Simulation summary

substitutional Al on the Hf site with a paired O vacancy at the 180° domain boundary on the (110) plane in polar Pca2₁ HfO2, with the tetragonal pattern reversed and the polar layers in register, charge +1, defect at (0, 0, 0) and (0.25, -0.25, 0.25) of the non-polar parent's cell, 3-fold O site, one defect per 73 Å² of wall | r2SCAN+rVV10 | shortest bond of Al (at its best place at the wall) 1.83 Å | Bader charge of Al (at its best place at the wall) 2.59 e | shortest bond of Al (in its preferred domain) 1.83 Å | Bader charge of Al (in its preferred domain) 2.59 e
Al replacing Zn at the 180° (21-30) DW in wurtzite-phase ZnO, IDB* with kinks 2.5 u.c. apart, migration step = shift of the existing kinks, q = +1, A_wall = 89 Å² per defect | r2SCAN+rVV10 | shortest bond of Al (at its best place at the wall) 1.78 Å | Bader charge of Al (at its best place at the wall) 2.56 e | shortest bond of Al (in its preferred domain) 1.79 Å | Bader charge of Al (in its preferred domain) 2.56 e
Al replacing Ga at the 180° (21-30) DW in wurtzite-phase GaN, IDB* with kinks 2.5 u.c. apart, migration step = shift of the existing kinks, q = 0, A_wall = 87 Å² per defect | r2SCAN+rVV10 | shortest bond of Al (at its best place at the wall) 1.86 Å | Bader charge of Al (at its best place at the wall) 2.50 e | shortest bond of Al (in its preferred domain) 1.89 Å | Bader charge of Al (in its preferred domain) 2.50 e